When the (11-20) face of Ga$_{4}$AlP$_{5}$ (R3m, No. 160) (7.6 Å film) is calculated with LDA, the ionization energy is 5.6 eV. We ran PBE on the (11-20) surface of LiBiO3 (R-3c) (8.2 Å film) and found that its surface energy is 1.0 J/m2. When N substituting for O (3-fold site) in Ag3VO4 (P-1) (1 in 16) is calculated with r2SCAN, the lattice constant a is 4.998 Å, the lattice constant b is 5.608 Å, the lattice constant c is 9.433 Å, the mean distance from the doped site to its nearest neighbour is 1.763 Å and the change in volume per atom is -0.802 %. We ran PBE on the (100) face of monoclinic WP$_{2}$ (14.9 Å film) and found that its mean distance to the nearest neighbour is 2.417 Å, its distance between the film's outermost nuclei is 13.24 Å and its shortest distance between two atoms is 2.218 Å. When the (11-20) surface of Zn2SSe (P3m1) (4.0 Å film) is calculated with PBE, the ionization energy is 6.0 eV. We ran SevenNet-0+D3(BJ) (machine-learned potential) on MoSeTe (R3m, No. 160) and found that its energy of formation is -0.5 eV/atom. We ran PBE on the (110) face of beta-GaN (20.7 Å film) and found that its theoretical band gap is 1.7 eV. Experiment gives bulk GaN (sphalerite, F-43m) a band gap of 3.27 eV. When the (11-20) face of Ga$_{2}$NAs (R3m, No. 160) (7.2 Å film) is calculated with PBE (remark: doubtful: the cell isn't fully relaxed), the electron affinity is 3.7 eV.